First-principles data

When TiNbAl6 (P4/mmm) is calculated with DFT-r2SCAN, the mean imaginary part of the interband dielectric function from 800 to 2500 nm is 20.